When WC-type NbN is calculated with r2SCAN, the shear modulus G is 226 GPa and the modulus of elasticity in tension is 553 GPa. Experiment gives NbN (hexagonal) a Young's modulus of 480 GPa. Experiment gives NbN (phase not stated) a shear modulus of 156 GPa (isotropic average). When the La₂O₂S(0001)/CaMg₂N₂(101̄1) heterojunction, fit 4 is calculated with r2SCAN+rVV10 with HSE06 band edges, the ΔEv (La₂O₂S relative to CaMg₂N₂) is -1.82 eV and the ΔEc (La₂O₂S relative to CaMg₂N₂) is -1.04 eV. When the cubic CuI(110)/rhombohedral GeTe(112̄0) heterojunction is calculated with r2SCAN+rVV10 with HSE06 band edges, the ΔEv (CuI relative to GeTe) is -0.486 eV and the ΔEc (CuI relative to GeTe) is 1.36 eV. We ran r2SCAN+rVV10 with HSE06 band edges on the Li₂Te(110)/BaS(100) heterojunction and found that its ΔEv (Li₂Te relative to BaS) is 1.16 eV and its ΔEc (Li₂Te relative to BaS) is 1.02 eV. When ML PdSe₂ on a PdTe₂ electrode is calculated with r2SCAN+rVV10, the unrelaxed W_sep is 0.319 J/m², the vertical separation dz at the interface is 3.07 Å, the WF of the contact is 4.80 eV and the ΔE_vac on adding the sheet is -0.0205 eV. We ran r2SCAN+rVV10 with HSE06 band edges on the PbSe(100)/CoF₂(100) heterojunction and found that its ΔEv (PbSe relative to CoF₂) is 3.08 eV and its ΔEc (PbSe relative to CoF₂) is -1.58 eV. We ran r2SCAN+rVV10 on a film of Cd(0001) on K₂Te(110), fit 2 and found that its shortest interfacial contact distance is 2.94 Å and its interface dipole potential is 1.03 eV. When a film of trigonal SiO₂(011̄1) on cubic C(111), fit 3 is calculated with r2SCAN+rVV10, the shortest interfacial contact distance is 1.39 Å.